Crystal & Symmetry & System & Theory & Remark & Result \\
\hline
a regular Hf-O bond near the interface of HfO2 on In-terminated InP(001) & - & 3.0 Å into the amorphous HfO2 from interface 1, the upper cation-terminated (001) face of InP against HfO2, total charge 0, reaction: Hf-O + H2 → Hf-H + H-O & HISS & one path at one site in one model; the bonds that change differ from those named; may include a change elsewhere in the stack; not checked against measurements & energy of the initial state relative to the neutral site alone and H2 in the gas 0.43 eV; energy of the transition state relative to the neutral site alone and H2 in the gas 1.02 eV; energy of the final state relative to the neutral site alone and H2 in the gas 0.26 eV \\
regular Hf atom (as a self-trapping site) near the interface of La-doped HfO2/SiO2 on Si(001) & - & first SiO$_{2}$/a-HfO$_{2}$ interface (no. 2), 0.7 Å inside the HfO$_{2}$, site coordination 5 O & TASK & one site in one model; shallow levels aren't counted & stable charge across the gap of Si 0.00 e \\
isolated Ta adatom on Pt(111) under 3% biaxial compressive strain & - & - & transition-state theory on r²SCAN+rVV10 & not checked against measurements; the program warned about an electronic state; only a scale, as the barrier is under 3 kT & rate per path of hopping in the easiest direction (25 °C) 2.6e+11 s⁻¹; rate per path of hopping in the easiest direction (100 °C) 4.3e+11 s⁻¹; rate per path of hopping in the easiest direction (250 °C) 7.8e+11 s⁻¹; rate per path of hopping in the easiest direction (400 °C) 1.1e+12 s⁻¹ \\
reaction Ru(EtCp)(dmpd)* → Ru(EtCp)* + dmpd* on Ru(10-15) precovered with 1.2 (EtCp) per nm² & - & 1.69 nm² cell, dmpd: 2,4-dimethylpentadienyl & r²SCAN+rVV10//rev-vdW-DF2 & the same calculation in rev-vdW-DF2 missed its lab check on clean surfaces' barriers & activation barrier from the adsorbed reactant 0.10 eV; energy of the transition state relative to the gas-phase reactant -4.16 eV \\
amorphous Ru65Nb35 & - & melt-quenched & r²SCAN on PBEsol geometries & a learned potential made the glass & rough share of the projected density of states at the Fermi level (on Ru) 74 %; rough share of the projected density of states at the Fermi level (on Nb) 26 % \\
alpha-GaN & - & complex of gallium-site iron and nitrogen-site phosphorus (FeGa–PN), charge -1, spin 2, about Cs symmetry, nucleus: P with 3 Ga at 2.20 Å and 1 Fe at 2.25 Å, part of the defect, 2.25 Å from the atom with the most spin & PBEsol on HSE06 geometries & - & net spin on the atom (in its Voronoi cell) 0.100 electrons \\
zinc-blende GaAs & F-43m & interstitial C, net spin 1 μB at charge +1 and 2 μB at charge 0, in a metastable form at charge +1 & HISS & the spin is unsure; this method missed its lab check & transition level above valence band (+1/0) 0.26 eV; transition level below conduction band (+1/0) 1.46 eV \\
the reaction Ru(chd)(CO)3* → Ru(cyclo[CH2CHCHCHCHCH])(CO)3* + H* on Al-terminated RuAl(100) precovered with 4.3 C2H5 per nm² & - & 1.61 nm² cell, chd: 1,3-cyclohexadiene & rev-vdW-DF2 & this method missed its lab check on clean surfaces' barriers; the barrier may be too high, as the path starts above the reactants' lowest state; no saddle was found on the path; it binds differently on the clean surface & energy of the proposed path's top less that on the clean surface, both relative to the gas 2.01 eV \\
amorphous In-Ga-Zn oxide (In:Ga:Zn = 1:1:4) & - & O atom (bonded to 1 In, 1 Ga and 2 Zn at 1.84 to 2.19 Å), defect-free, quenched sample 5 & r2SCAN & such values missed their lab check; a learned potential made the glass & quadrupole coupling C_Q of ¹⁷O 1.53 MHz; field-gradient asymmetry η 0.65 \\
the reaction TaCp(CO)4* + H* → Ta(CO)4* + CpH* on N-terminated ε-TaN(10-11) & - & - & rev-vdW-DF2 & this method puts whole depositions too far uphill & reaction energy (each species adsorbed separately) -1.39 eV \\
pristine p(2×2)-reconstructed Si(100) with buckled dimers & - & N atom (bonded to 2 C and Zr, and to Si of the surface; one of 2 alike) of intact adsorbed Zr(NEtMe)4, coverage = 0.42/nm2 & r²SCAN ΔSCF on r²SCAN+rVV10 geometries & not checked against measurements; partly dissociated, with a bond stretched by over 18% & core-level N 1s binding-energy shift (relative to N bonded to 2 C and Zr in gaseous Zr(NEtMe)4) 1.47 eV; initial-state part of the N 1s shift (relative to N bonded to 2 C and Zr in gaseous Zr(NEtMe)4) 2.98 eV; final-state (screening) part of the N 1s shift (relative to N bonded to 2 C and Zr in gaseous Zr(NEtMe)4) -1.51 eV \\
fourth transition state in the aqueous cleavage of the Si-O bond of SiF3-OTi(OH)3 (a cluster model of a silicate of Ti) by water (helped by H3PO4) & - & 3 further explicit waters, etchant at 1 mol/L, associative path; at this point: Si-O breaks and H transfer & ωB97M-V/SMD//B3LYP-D4 & - & Si-O Wiberg bond order (bond to the leaving group) 0.19; intrinsic atomic orbital charge on the central Si 1.96 e; intrinsic atomic orbital charge on the leaving O -0.59 e \\
fluorine-terminated diamond(100) (2×1), a single F on every dimer atom & - & etch step (*C)2CF2 + H(g) → (*C)CHF2 + *C• (H• breaking the C-C back bond; once the site has reacted with 1 F2), 1.01 nm^2 surface supercell & transition-state theory on rev-vdW-DF2//r²SCAN+rVV10 & r2SCAN+rVV10 missed its lab check on barriers; semilocal DFT tends to lower or remove radicals' barriers & log10 of the rate of crossing the barrier in s⁻¹ (from the gas at 1 Torr, per free site, 25 °C) -18.1; log10 of the rate of crossing the barrier in s⁻¹ (from the gas at 1 Torr, per free site, 250 °C) -8.3; log10 of the rate of crossing the barrier in s⁻¹ (from the gas at 1 Torr, per free site, 600 °C) -3.0 \\
amorphous form of Ga$_{2}$O$_{3}$ & - & O atom (bonded to 2 Ga; 3.36 Å from the defect) at an O vacancy (charge +2; the missing O was bonded to 3 Ga; nearest metals Ga at 2.3 Å, Ga at 2.3 Å, Ga at 2.5 Å, Ga at 3.1 Å and Ga at 3.1 Å) & HSE06 on r²SCAN geometries & such values missed their lab check; a learned potential made the glass & quadrupole coupling C_Q of ¹⁷O 6.10 MHz \\
rutile-structured SnO$_{2}$(110) after surface fluorination to 9.3 F/nm² & - & ligand transfer F* + AlCl(CH3)2 → Cl* + AlF(CH3)2, which hands Cl to a top Sn atom (originally bonded to 5 O and 1 F), 1.29 nm^2 surface supercell & rev-vdW-DF2//r²SCAN+rVV10 & r2SCAN+rVV10 missed its lab check on barriers; a barrierless path may exist; a higher saddle may lie on the way; a lower path may exist; a structure isn't fully relaxed; its electronic state is in doubt; other bonds change too; sensitive to the slab's thickness; the path was followed in a higher electronic state; the products lie above the transition state; the saddle covers only part of the step & activation barrier (from the start of the path) 1.61 eV; transition-state energy (relative to the separated reactants) -0.84 eV \\
alpha-quartz SiO2 & P3221 & C on O's site next to F on O's site, net spin 0 μB at charge +1 and 1 μB at charge 0 & r2SCAN & such barriers missed their lab check, and real ones can be far lower & classical capture barrier from the configuration-coordinate curves (hole capture at charge 0) 0.02 eV; Marcus capture barrier (hole capture at charge 0) 0.03 eV \\